First-principles data

| Crystal | Space group | Case | Theory | Result |
|---|---|---|---|---|
| Sc3TiN4 | R-3m | - | r2SCAN+rVV10 | calculated band gap 0.00 eV |
| (111)-oriented A15 trimolybdenum silicide surface | - | - | DFT (PBEsol) | work function 4.23 eV |
| (11-23)-oriented Pd6S surface | P-31c | - | RPBE | work function 4.76 eV |
| (210)-oriented antiperovskite La3AlN surface | Pm-3m | - | r2SCAN meta-GGA | surface energy 1.04 J/m² |
| Cu2CdGeTe2Se2 | C2 | hydrogen at an interstitial site (H_i) | the study of a defect (r2SCAN+rVV10, against HSE06's band edges) | defect's formation energy in mid-gap, under the growth that favours it 1.68 eV |
| (11-26)-oriented Cd5Te4S surface | R3m | - | r2SCAN meta-GGA | surface energy 0.39 J/m² |
| Mg7CdZn8Si16As32 | I-4 | gap: own, wavelength: 589, thickness: 500 | r2SCAN with independent particles and r2SCANh's gap, where absorption reaches 1 per μm | photon energy at which absorption reaches 1 per μm 2.21 eV |
| CdAl4As4Se | R3m | - | HSE06+D3 | calculated band gap 2.18 eV |
| titanium aluminum carbide 312 MAX phase | - | Ag at infinite dilution | DFT (PBEsol) | heat of solution of Ag 0.47 eV; heat of solution of Ag at saturation 0.47 eV; change of volume by one atom of Ag 1.9 Å³ |
| Ti3GeO8 | Cmmm | - | the study of doping limits (r2SCAN, against HSE06's band edges) | p-type doping limit above the valence-band top 1.26 eV; n-type doping limit below the conduction-band bottom -0.03 eV |
| Sc5Sb4Te | Immm | - | r2SCAN+rVV10 | bulk modulus 72 GPa |
| NaMnGe | P4/nmm | - | r2SCAN meta-GGA | largest atomic moment 3.92 μB; magnetisation 0.70 T; size of the spin polarisation at Fermi level 21 %; lead of parallel spins over the best other order 19 meV per magnetic atom |